Simulation summary

Calculations on an R-type MoS₂ homobilayer switching from AbA BcB to AbA CaC stacking by interlayer sliding (biaxially strained by -2%, stacking written from the bottom layer up, anion sites capitalized) with rev-vdW-DF2 (remark: not checked against measurements) yield a lattice const. (fixed to the 1L value at this strain) of 3.100 Å, a Δ(V_vac,top − V_vac,bottom) of 111.4 mV, a switchable vertical polarization in 2D (half the absolute difference in areal dipole density between the two states) of 0.493 pC/m, a C11 component of the monolayer's 2D stiffness tensor of 159.7 N/m and a C12 component of the monolayer's 2D stiffness tensor of 36.1 N/m.

Calculations on a 3-monolayer-thick WS₂ film stacked AbA/BcB/AbA (sites labeled bottom to top, uppercase for anions and lowercase for cations) with rev-vdW-DF2 (remark: not checked against measurements) yield a lattice constant set equal to that of the freestanding monolayer of 3.170 Å, a binding energy per pair of adjacent layers of 22.44 meV/Å², a potential step ΔV (upper minus lower vacuum) of 0.0 mV and a vertical 2D polarization (up is positive) of 0.000 pC/m.